First-principles data

At the harmonic transition-state theory on optB88-vdW//rev-vdW-DF2 level, the reaction TaCl5* → TaCl4* + Cl* on Si-terminated TaSi2(10-12) precovered with 13.8 H per nm² (1.53 nm² cell) (remark: the same calculation in rev-vdW-DF2 missed its lab check on clean surfaces' barriers; the surface itself rearranges; may be too fast, as any rise to the separated fragments isn't counted) shows a log10(kf/s⁻¹) at 200 °C of 1.9, a log10(kf/s⁻¹) at 300 °C of 3.6 and a log10(kf/s⁻¹) at 400 °C of 4.9.
According to DFT (PBEsol), a perovskite BaTiO3/CaTiO3 (111) superlattice (2 and 2 cation planes in turn, stress-free, space group R3, pseudocubic axes a ≤ b ≤ c, single domain at 0 K and fixed strain) (remark: the same calculation in r2SCAN+rVV10 missed its lab check; the cell is polar, so this may be a frozen ferroelectric's response) has a lowest principal value of the static dielectric constant κ of 46.2, an intermediate principal component of the diagonalized static dielectric tensor of 79.0 and a maximum principal static relative permittivity of 79.0.
According to r²SCAN molecular dynamics, the recoil ejection of F from the surface of initially bare monoclinic HfO2(-111), then modified (added HF: 0.8 per nm²) (kick along the outward normal to the F atom, which has 2 F-Hf bonds to the surface and lies 0.81 Å below the highest atom, 1.31 nm² cell at 0 K, one trajectory after a recoil of 8.47 eV) (remark: the fragment may still share charge with the slab where its flight was stopped) has an attractive force drawing F back to the surface after 54.76 fs of 0.56 eV/Å.
According to HSE06 ΔSCF on r²SCAN geometries, a Ga atom (with a share of the trapped electrons; neighbours O at 1.87, 1.87 and 1.89 Å; nearest metal Ga at 2.64 Å; 1.59 Å from the defect) at an O vacancy (charge 0; the missing O was bonded to 1 In and 2 Ga; nearest metals Ga at 1.6 Å, Ga at 1.6 Å, In at 2.3 Å, Ga at 3.5 Å and Ga at 3.8 Å) in amorphous 2:3:1 indium-gallium-zinc oxide (remark: not checked against measurements; a learned potential made the glass) has a Ga 2p BE shift vs. mean Ga BE of the defect-free film of -0.38 eV.
At the ωB97M-V//ωB97X-D3(BJ) level, the gas-phase conversion of SiI3CH3 to SiI4 via protonolysis by HI with release of CH4 (remark: this method missed its lab check on activation energies) shows a ΔH‡ (298 K, singlet path, vs. separated reactants) of 218.3 kJ mol⁻¹.
At the rev-vdW-DF2 level, an ordered monolayer of the alcohol C10H5F17O (R-OH → RO* + H*, R = 1H,1H,2H,2H-perfluorodecyl, H* on a surface anion) on clean anatase TiO2(101) surface (remark: this kind of calculation missed its lab check; at one density or more, protons moved, so the layer isn't quite the equation's product) shows a surface density that minimises the energy per adsorbed molecule (2.07, 2.58 and 3.45 compared) of 2.58 molecules/nm².
According to r²SCAN + Landauer transport, the N-doped Σ5 (310)[001] symmetric tilt grain boundary in bcc W (interstitial, 6.3 solute atoms/nm²) (remark: this method missed its lab check on pure metals' clean boundaries; the solute changed the boundary's structure; may not be converged) has an impurity-induced excess boundary resistance (resistance × area) of 0.44 fΩ m², an AR of 1.57 fΩ m², a mean electron reflection probability of 57.8 % and a ballistic Landauer conductance per unit area of 0.3676 ×10¹⁵ S/m².
At the RPBE on r²SCAN geometries level, Zr diffusing by the vacancy mechanism in tetragonal Nb4N3 (space group #139) (occupying the Nb lattice site, associated with a missing Nb atom) (remark: not checked against measurements) shows a vacancy–solute binding energy, positive for attraction of 0.05 eV.
According to harmonic transition-state theory on optB88-vdW//rev-vdW-DF2, ZnF* + * → Zn* + F* on Pt(111), with * a surface site (remark: the same calculation in rev-vdW-DF2 missed its lab check on barriers) has a log10(kf/s⁻¹) at 200 °C of -1.4, a log10(kf/s⁻¹) at 300 °C of 0.9, a log10(kf/s⁻¹) at 400 °C of 2.5 and a 300 °C reverse rate constant per site at unit coverages, log10(k/s⁻¹) of 11.8.
According to binary-encounter-Bethe (BEB) theory on G0W0 levels//ωB97X-D3(BJ), gaseous Si(NCO) (name: (isocyanato)silicon) (remark: not checked against measurements) has a position of the maximum in the electron ionisation cross-section of 72 eV.
At the HSE06 hybrid DFT level, a Ga vacancy with added 3 H near the interface of pseudomorphic Al0.25Ga0.75N on GaN(0001) (4.2 Å into the Al0.25Ga0.75N from interface 1, the Ga face, (0001), of GaN against Al0.25Ga0.75N) (remark: one site in one model; not checked against measurements) shows a reaction energy ΔE of passivation by atom exchange with H2 molecules, for a Fermi level in the middle of the GaN band gap (ΔE < 0 if exothermic) of -7.18 eV.
At the r²SCAN ΔSCF on r²SCAN+rVV10 geometries level, a Sb atom (in C5H14OSbSeSi; bonded to O and Se, and to O of the surface) of the adsorbed product of the step O-Sb(OEt)2* + Se(SiMe3)2 → O-Sb(OEt)(Se(SiMe3))* + SiMe3(OEt) (earlier: Sb(OEt)3 binds at O-H and loses OEt as EtOH) on (101) face of alpha-cristobalite SiO2 carrying 4.9 hydroxyls per square nanometre as single silanols (coverage = 0.61/nm2) (remark: not checked against measurements; the product may have lower forms) shows an initial-state part of the Sb 3d5/2 shift (relative to Sb bonded to 3 O in gaseous Sb(OEt)3) of 0.95 eV.